Simulation summary

RuPb8 in P-62m
functional: PBEsol
Debye temperature Θ_D from the average sound velocity: 109.6 K